Computed values

rVV10 predicts that orthorhombic Ge2SSe [Amm2, #38] has a formation energy of -0.30 eV per atom.
GGA-PBE predicts that cubic CsW2C6 [Fd-3m, #227] has a formation energy of 1.60 eV per atom.
revPBE predicts that cubic LiCaBi [F-43m, #216] has a formation energy of -0.70 eV per atom.
DFT-LDA predicts that orthorhombic Hg4ZnTe5 [Imm2, #44] has a formation energy of -0.18 eV per atom.
GGA-PBEsol gives La8O8STe3 [P4/mmm] a formation energy of -3.10 eV per atom.
SevenNet-l3i5 (machine-learned potential) gives Sr2RuTaO6 [P4/mmm] a formation energy of -2.43 eV per atom.
Experimentally, NiS (P63/mmc) has a formation enthalpy of -92.8 kJ/mol, or -0.481 eV/atom (NiAs type, 298 K). GGA-PBE predicts that α-nickel sulphide (P63mc starting geometry) has a formation energy of -0.28 eV per atom.
PET-MAD-S 1.6 (machine-learned potential) predicts that GeSb2Se2Te2 [R3m] has a formation energy of 0.03 eV per atom.
r²SCAN gives CaSnO3 [R3m] a formation energy of -2.41 eV per atom.
In the lab, CdSe (hexagonal, P63mc) shows a formation enthalpy of -136 kJ/mol, or -0.705 eV/atom. r2SCAN+D4 gives CdSe [P63/mmc] a formation energy of -0.62 eV per atom.
MACE-MPA-0 (machine-learned potential) gives rhombohedral GaAl6As6Sb [R3m, #160] a formation energy of -0.41 eV per atom.
rev-vdW-DF2 gives monoclinic AlB4N3Sb2 [Cm, #8] a formation energy of 0.04 eV per atom.
GGA-PBEsol gives InGa3P4 [P-4m2] a formation energy of -0.34 eV per atom.
TPSS gives trigonal strontium digermanide (SrGe2) [P-3m1, #164] (remark: doubtful: it includes the strain energy of another functional's geometry) a formation energy of -0.55 eV per atom.
PET-MAD-S 1.6 (machine-learned potential) predicts that trigonal Sb3B5N8 [P3m1, #156] (remark: doubtful: it includes the strain energy of another functional's geometry) has a formation energy of 0.15 eV per atom.
GGA-PBE gives trigonal PbAs2O6 [P-31m, #162] a formation energy of -1.28 eV per atom.
DFT-LDA gives hexagonal ScBN2 [P-6m2, #187] (remark: doubtful: it includes the strain energy of another functional's geometry) a formation energy of -0.52 eV per atom.
PW91 predicts that rhombohedral AuMnS2 [R-3m, #166] (remark: doubtful: it includes the strain energy of another functional's geometry) has a formation energy of -0.42 eV per atom.
PBE+U predicts that monoclinic KMnMo2O8 [C2/m, #12] has a formation energy of -2.12 eV per atom.
GGA-PBE predicts that tetragonal Ho2Co4Cu2P5 [I4/mmm, #139] has a formation energy of -0.78 eV per atom.
GGA-PBE predicts that orthorhombic WMoS6 [Pmma, #51] has a formation energy of -0.09 eV per atom.
DFT-LDA predicts that monoclinic VPtTe4 [P2/m, #10] (remark: doubtful: it includes the strain energy of another functional's geometry) has a formation energy of -0.22 eV per atom.
Experimentally, PbSO4 (anglesite, Pnma) has a formation enthalpy of -919.94 kJ/mol (298 K). GGA-PBEsol predicts that orthorhombic lead sulphate (PbSO4) [Pmn2_1, #31] has a formation energy of -1.52 eV per atom.
GGA-PBEsol gives orthorhombic Ni2AgCuAl2 [Amm2, #38] a formation energy of -0.14 eV per atom.
GGA-PBEsol gives Cu2NiBi [Fm-3m] a formation energy of 0.29 eV per atom.
PBE+U gives orthorhombic CaV2P2O10 [Fdd2, #43] a formation energy of -2.82 eV per atom.
MACE-MPA-0 (machine-learned potential) predicts that rhombohedral KRbO8I2 [R-3m, #166] has a formation energy of -0.88 eV per atom.
WC predicts that tetragonal Hg2CrO4 [I4/mmm, #139] (remark: doubtful: it includes the strain energy of another functional's geometry) has a formation energy of -1.01 eV per atom.
PET-MAD-S 1.6 (machine-learned potential) predicts that monoclinic CsGeFI2 [Pm, #6] has a formation energy of -1.56 eV per atom.
r²SCAN predicts that Pb2SnTiO6 [Fm-3m] (remark: doubtful: it includes the strain energy of another functional's geometry) has a formation energy of -2.03 eV per atom.
PET-MAD-S 1.6 (machine-learned potential) gives orthorhombic Pb3Si5Ge8 [Pmm2, #25] a formation energy of 0.16 eV per atom.
GGA-PBE gives cubic SrClI [F-43m, #216] a formation energy of -2.10 eV per atom.